First-principles data

Calculations on cubic Co (110)/cubic C (110), lattice match 3 with r2SCAN+rVV10 with HSE06 band edges (remark: this method failed a lab check: a barrier's change between two metals on one substrate) yield an electron barrier of 4.37 eV and a hole barrier of 0.934 eV.
Calculations on the interface of Al0.125Ga0.875As0.5625Sb0.4375 with In0.4375Ga0.5625As0.75Sb0.25, pseudomorphic on InP(001) with HSE06+SOC yield an electron barrier from the first layer into the second of -0.403 eV, a hole barrier from the first layer into the second of -0.00396 eV, a calculated first layer's gap of 0.843 eV and a calculated second layer's gap of 0.437 eV.
Calculations on the cubic RbBr (100)/tetragonal K2PtCl4 (001) interface with r2SCAN+rVV10 yield a work of separation of 0.211 J/m², a shortest distance across of 3.20 Å and an interface dipole of 0.712 eV.
Calculations on Pd4Al9O16 in P-3m1 with r²SCAN yield a largest atomic moment of 0.08 μB, a magnetisation of 0.02 T and a size of the spin polarisation at Fermi level of 74 %.
Calculations on a cubic LiBr (100)/rhombohedral NaErS2 (10-14) stack with r2SCAN+rVV10 with HSE06 band edges (remark: 4f levels left out) yield a valence offset (film less substrate) of -1.07 eV and a conduction offset (film less substrate) of 1.92 eV.
Calculations on Ca2BeN2 in I4/mmm (partner: Ag(111)) with r²SCAN yield a work of adhesion to Ag(111) by r2SCAN of 0.71 J/m², a wetting ratio with Ag(111) by r2SCAN of 0.39 and an energy of the interface with Ag(111) by r2SCAN of 0.96 J/m².
Calculations on an Al3Pt/amorphous HfO2 stack with r²SCAN (remark: a learned potential made the glass) yield a work function of the parted electrode of 4.14 eV and a unrelaxed work of separation of 2.22 J/m².
With HSE06 with spin-orbit coupling where it matters, at 300 K, we obtain for PbHg3CdZn4Sn3O16 in P2 a density-of-states mass of the electrons in HSE06 of 0.21 mₑ.
With a dielectric-dependent hybrid+SOC, we obtain for CaSnO3/NaSbO3 on LSAT(001) (remark: this method failed a lab check: barrier for electrons) an electron barrier from the first layer into the second of -1.92 eV.
With r2SCAN+rVV10 with HSE06 band edges, we obtain for a tetragonal KrF2 (112)/tetragonal Pb2ZrTiO6 (100) [perovskite (110)] stack a valence offset (film less substrate) of -1.99 eV.
With r2SCAN+rVV10, we obtain for DyIr3Si2 in Imma (partner: Cu(001), face: (1 0 0)) a work of adhesion to Cu(001) by r2SCAN+rVV10 of 3.62 J/m² and a wetting ratio with Cu(001) by r2SCAN+rVV10 of 0.89.
Calculations on Cr(110) on TiO2(101) (rutile structure) with r2SCAN+rVV10 with HSE06 band edges yield an electron barrier of 0.357 eV.
Calculations on Fd-3m NdMg2(111) on Fm-3m Be2C(111) with r2SCAN+rVV10 yield a shortest distance across of 2.41 Å and an interface dipole of 1.03 eV.
With r²SCAN, we obtain for Th4Cr2Co2Si6CSe2 in I4/mmm (remark: the magnetic order is undecided) a magnetic moment of 0.21 μB/atom.
Calculations on a cubic KCl (100)/cubic SnTe (100) stack with r2SCAN+rVV10 with HSE06 band edges yield a valence offset (film less substrate) of -3.91 eV and a conduction offset (film less substrate) of 2.43 eV.
With r2SCAN+rVV10, we obtain for monolayer WSSe stacked on monolayer WS2 a binding energy of 18.0 meV/Å², a spacing of 3.52 Å and an interface dipole of -0.0425 eV.